Computed values

HSE06 on r2SCAN+rVV10 geometries run on scandium and molybdenum co-doped ZrO2, monoclinic P21/c polymorph, 12.5% and 6.25% of cation sites respectively, stress-free, one quasi-random Zr26Sc4Mo2O64 cell (remark: not checked against measurements) finished: energy difference from the polar Pca2_1 phase, E − E(Pca2_1) = -57.3 meV per formula unit
PBEsol run on antipolar orthorhombic (Pbca) HfO2 with S on 3.12% of the anion sites, stress-free, Hf32O62S2 cell (remark: not checked against measurements) finished: energy difference from the polar Pca2_1 phase, E − E(Pca2_1) = -23.6 meV per formula unit
PBEsol run on Y/Mo co-doped tetragonal ZrO2 (P42/nmc) with 6.25% Y and 3.12% Mo on the cation sites, stress-free, one quasi-random Zr29Y2MoO64 cell (remark: the same calculation in r2SCAN+rVV10 missed its lab check) finished: energy difference from the polar Pca2_1 phase, E − E(Pca2_1) = 1.2 meV per formula unit
r2SCAN+rVV10 run on P21/c Hf0.75Zr0.25O2 with 6.25% of the cations replaced by Ga, charge-balanced by O vacancies at 1.56% site concentration, stress-free, one quasi-random Hf23Zr7Ga2O63 cell (remark: not checked against measurements) finished: energy difference from the polar Pca2_1 phase, E − E(Pca2_1) = -38.8 meV per formula unit
r2SCAN run on monoclinic (P21/c) ZrO2 with N on 1.56% of the anion sites and Cl on 1.56% of the anion sites, stress-free, Zr32O62NCl cell (remark: not checked against measurements) finished: energy difference from the polar Pca2_1 phase, E − E(Pca2_1) = -52.9 meV per formula unit
LDA run on HfO2 (monoclinic, P21/c) with La at 12.5% of the cation sites, clustered on neighbouring sites, and charge-balancing vacancies at 3.12% of the O sites, stress-free, Hf28La4O62 cell (remark: not checked against measurements; the polar phase is strongly distorted) finished: energy difference from the polar Pca2_1 phase, E − E(Pca2_1) = -7.5 meV per formula unit
r2SCAN run on t-phase Hf0.5Zr0.5O2 (P42/nmc) with 18.8% Eu (cation-site basis) and 4.69% compensating O vacancies (O-site basis), stress-free, one quasi-random Hf13Zr13Eu6O61 cell (remark: the same calculation in r2SCAN+rVV10 missed its lab check; the polar phase is strongly distorted; a more distorted form of the stress-free polar phase is lower; the tetragonal cell is distorted, and is tetragonal only on average; nearer to cubic than to tetragonal) finished: energy difference from the polar Pca2_1 phase, E − E(Pca2_1) = -78.5 meV per formula unit